Calculated properties

the IrF6/SiH4 thermal ALD process for Ir on Ir(111) (doses: 10 Pa for 2 s then 100 Pa for 10 s, with 5 s purges) was studied in a mean-field microkinetic model on r²SCAN+rVV10//rev-vdW-DF2 (worse than guessing on published processes) (remark: this model missed its lab check; some by-products' volatility is assumed; no growth of Ir; that may be false, as this functional puts deposition too far uphill), where its net per-cycle Ir growth at 200 °C equals 0.0065 atoms/nm² and its net per-cycle Ir growth at 300 °C equals 0.011 atoms/nm².